Calculated properties

compound	case	theory	remark	W 4f7/2 binding energy (referenced to the Fermi level, calibrated to one measured line) [eV]	W 4f7/2 CLS relative to the substrate component [eV]	initial-state term of ΔE$_B$(W 4f7/2) relative to the substrate line [eV]	final-state term of ΔE$_B$(W 4f7/2) relative to the substrate peak [eV]
bare (110)-oriented tungsten surface	surface W atom (bonded to H and 10 W; level with the adsorbate-free surface's top heavy atom; one of 2 alike) beside the adsorbed product of the step SiH3(NiPr2) → SiH3* + NiPr2*, surface coverage 0.88 nm⁻²	r²SCAN ΔSCF on r²SCAN+rVV10 geometries	its lab check passed, but had no case like this; the product may have lower forms	31.04	-0.35	-0.18	-0.17